DFT results

[PBEsol] Al₃Sc in Pm3̄m, #221, off-center Ir_Sc (remark: not checked against measurements): formation energy relative to the most stable Ir site in the extreme Al-rich limit, where a native defect has zero formation energy = 0.03 eV, formation energy relative to the most stable Ir site in the extreme Sc-rich limit, where a native defect has zero formation energy = 3.41 eV, E_f − E_f,min for Ir sites at mid-range chemical potentials = 1.72 eV